DFT results

## vendidaite (Al2(SO4)(OH)3Cl·6H2O), (11-1) facet, top layer O (out of OH2), then H, 2 H (out of OH2) and H, from the bulk band edges
r2SCAN+rVV10 results
electron affinity (EA): 1.79 eV

## O5PSnV(001) surface (space group P-1, triclinic), top layer a half-occupied layer of SnO, then O, from the bulk band edges
r2SCAN+U results
electron affinity (EA): 3.98 eV

## B36CSc2Si9(20-1) surface (space group Cm, monoclinic), top layer a half-occupied layer of Sc, then Si, from the bulk band edges
HSE06 results
electron affinity (EA): 4.11 eV

## RbMnF4·H2O(101) surface (space group C2/c, monoclinic), top layer Rb, then FH, from the bulk band edges
HSE06 results
electron affinity (EA): 3.16 eV